Q: What does GW (G0W0@PBEsol) give for Ga4SeS3 (Pm)?
A: The calculated band gap is 2.7 eV.